Computed values

| crystal | case | theory | remark | core-level F 1s binding-energy shift (relative to interstitial F at charge -1) [eV] |
|---|---|---|---|---|
| Ge | F interstitial neighboring a substitutional P impurity (F$_{i}$–P$_{Ge}$), at the measured lattice, charge 0, atom: F with 4 Ge at 2.06 to 2.52 Å, part of the defect | HSE06 ΔSCF on r2SCAN geometries | such values missed their lab check, which had only other elements; one k-point can split like atoms by about 0.3 eV | 0.85 |